At the r2SCAN+rVV10 level, C11H11N5O4 [P-1] shows a stiffness matrix element C11 of 19.1 GPa, a stiffness matrix element C12 of 17.9 GPa, a stiffness matrix element C13 of 16.6 GPa, a stiffness matrix element C22 of 44.4 GPa, a stiffness matrix element C23 of 7.7 GPa and a stiffness matrix element C33 of 25.3 GPa.
According to r2SCAN meta-GGA, CuAgF4 [No. 14] has a stiffness matrix element C44 of 17.8 GPa, a stiffness matrix element C55 of 28.5 GPa, a stiffness matrix element C66 of 50.6 GPa, a stiffness matrix element C15 of 26.2 GPa, a stiffness matrix element C25 of 1.4 GPa and a stiffness matrix element C35 of 34.8 GPa.
At the r2SCAN+rVV10 level, In2BaSb2 [No. 166] shows a stiffness matrix element C11 of 76.7 GPa, a stiffness matrix element C12 of 20.0 GPa, a stiffness matrix element C13 of 26.1 GPa, a stiffness matrix element C33 of 63.6 GPa, a stiffness matrix element C44 of 24.9 GPa and a stiffness matrix element C14 of 12.7 GPa.
At the r2SCAN meta-GGA level, RhFeSi [No. 129] shows a stiffness matrix element C11 of 261 GPa, a stiffness matrix element C12 of 226 GPa, a stiffness matrix element C13 of 141 GPa, a stiffness matrix element C33 of 375 GPa, a stiffness matrix element C44 of 94.6 GPa and a stiffness matrix element C66 of 154 GPa.
According to r2SCAN meta-GGA, ZrMnRuRh [F-43m] has a stiffness matrix element C11 of 272 GPa, a stiffness matrix element C12 of 139 GPa and a stiffness matrix element C44 of 75.6 GPa.
According to r2SCAN+rVV10, W2TeSe3 [No. 156] has a stiffness matrix element C11 of 187 GPa, a stiffness matrix element C12 of 36.6 GPa, a stiffness matrix element C13 of 11.4 GPa, a stiffness matrix element C33 of 49.5 GPa, a stiffness matrix element C44 of 17.2 GPa and a stiffness matrix element C14 of 0.1 GPa.
According to r2SCAN meta-GGA, SiO2 [P21/c] has a stiffness matrix element C44 of 24.4 GPa, a stiffness matrix element C55 of 27.4 GPa, a stiffness matrix element C66 of 45.0 GPa, a stiffness matrix element C15 of -0.5 GPa, a stiffness matrix element C25 of 16.4 GPa and a stiffness matrix element C35 of 0.9 GPa.
At the r2SCAN meta-GGA level, Hf2Zn3Ga [Fmmm] shows a stiffness matrix element C11 of 201 GPa, a stiffness matrix element C12 of 81.0 GPa, a stiffness matrix element C13 of 84.2 GPa, a stiffness matrix element C22 of 244 GPa, a stiffness matrix element C23 of 61.6 GPa and a stiffness matrix element C33 of 235 GPa.
According to r2SCAN meta-GGA, BaSr3In2 [Pmc21] has a stiffness matrix element C11 of 42.1 GPa, a stiffness matrix element C12 of 15.8 GPa, a stiffness matrix element C13 of 14.7 GPa, a stiffness matrix element C22 of 40.4 GPa, a stiffness matrix element C23 of 12.0 GPa and a stiffness matrix element C33 of 22.4 GPa.
At the r2SCAN meta-GGA level, RhRuCr2 [No. 59] shows a stiffness matrix element C44 of 107 GPa, a stiffness matrix element C55 of 62.6 GPa and a stiffness matrix element C66 of 104 GPa.
According to r2SCAN meta-GGA, GaMgCaSr [No. 216] has a stiffness matrix element C11 of 43.2 GPa, a stiffness matrix element C12 of 22.7 GPa and a stiffness matrix element C44 of 29.3 GPa.
According to r2SCAN+rVV10, C12H14N4O4Zn [C2/c] has a stiffness matrix element C46 of -0.4 GPa.